Simulation summary

[GGA-PBEsol] rhombohedral Ru2CoAl4 (space group R-3m): elastic constant C33 = 275.6 GPa, elastic constant C44 = 51.18 GPa, Poisson's ratio (Voigt–Reuss–Hill average) = 0.327, vL (polycrystal) = 6.389 km s⁻¹, transverse elastic wave velocity in the polycrystal = 3.241 km s⁻¹, elastic-constant Debye temperature TD = 448.3 K
[PET-OMat-S (machine-learned potential)] RuCoAl (space group Cmcm), -0.8% biaxial strain in the (001) plane: volume = 12.9 Å3/atom
[GGA-PBEsol] trigonal NbTaSi2C4 (space group P3m1), -0.8% uniaxial strain along [11-20] (remark: without LO-TO splitting): top zone-centre optical mode = 720 cm-1
[GGA-PBEsol] tetragonal Cs2Mg2PSb (space group P4mm): elastic constant C13 = 11.81 GPa, elastic constant C33 = 25.48 GPa, elastic constant C44 = 11.47 GPa, Poisson's ratio (Voigt–Reuss–Hill average) = 0.201, vL (polycrystal) = 3.183 km s⁻¹, transverse elastic wave velocity in the polycrystal = 1.947 km s⁻¹
[vdW-DF2] triclinic Nb3MoW2Ru3Ni3 (space group P-1): calculated bandgap = 0.00 eV
[PBEsol on HSE06 bands+SOC] Ge2Si (space group I41/amd), +2% biaxial strain in the (110) plane: hole mobility μh at room temperature (averaged over directions) = 17680 cm²/Vs, mean μp within the strained plane at room temperature = 13350 cm²/Vs
[GGA-PBEsol] Sc2Cd (space group Cmcm): volume = 21.9 Å3/atom
[optB88-vdW] hexagonal Ba2CuZnGe2 (space group P-6m2): formation energy from the elements = -0.49 eV per atom
[PET-MAD-S 1.6 (machine-learned potential)] monoclinic palladium diphosphide (PdP2) (space group C2/c): formation energy from the elements = -0.50 eV per atom
[SevenNet-l3i5 (machine-learned potential)] AuCd-type MoPt, -2.4% biaxial strain in the (010) plane: strain energy per atom = 23.58 meV per atom, avg. in-plane stress (+ = tension) = -9.888 GPa
[evGW@r2SCAN] trigonal NaCaLaBr6 (space group P3): calculated direct gap Eg,dir = 7.110 eV
[SevenNet-0 (machine-learned potential)] rhombohedral La6IrO12 (space group R-3): formation energy from the elements = -2.95 eV per atom
[r2SCAN+rVV10] trigonal TiZr3SSe7 (space group P3m1): calculated bandgap = 0.28 eV
[r²SCAN] orthorhombic In3AlN3Sb (space group Pmm2) (remark: without LO-TO splitting): top zone-centre optical mode = 563 cm-1
[PBEsol on HSE06 bands+SOC] tetragonal TiSiC2 (space group P-4m2), at 4.5 GPa: hole mobility μh at room temperature (averaged over directions) = 252.4 cm²/Vs, hole mobility in the ab plane at room temperature = 154.3 cm²/Vs, hole mobility parallel to c at room temperature = 448.6 cm²/Vs
[r²SCAN] monoclinic Ba4SbI2Cl3 (space group Cm) (remark: doubtful: the cell and its end members may not have kept one structure): ΔE_mix vs. C2/m Ba4SbI5 and C2/m Ba4SbCl5 = 21.87 meV per atom